Computed values

Task: estimate the rev-vdW-DF2 result for the band of the Si-O stretch of O bonded to Hf and Si (mixed with the Hf-O stretch of O bonded to Hf and Si; one mode per cell) at the reacting site after the step O-HfBr3* + H2S → O-HfBr2(SH)* + HBr (earlier: HfBr4 binds at O-H and loses Br as HBr) on α-cristobalite SiO₂(101) with a single-silanol density of 4.9 nm⁻² (1.6 nm² per periodic cell) (remark: not checked against measurements; the product may have lower forms).
Answer: absolute IR intensity A per cell (E-field perpendicular to the surface) 310 km/mol

Q: What does HSE06 ΔSCF on r2SCAN+rVV10 geometries give for a surface O atom (bonded to 3 Hf, and to Zr of the adsorbate; 0.4 Å below the adsorbate-free surface's top heavy atom) beside intact adsorbed Zr(NMe2)4 on bare monoclinic HfO2(-111) (coverage 0.76 per nm²) (remark: its lab check passed, but had no case like this)?
A: The O 1s core-level binding energy (CLBE, from the surface's pre-adsorption vacuum level, aligned to one measured peak) is 535.24 eV and the O 1s binding energy shift relative to the substrate peak is -0.25 eV.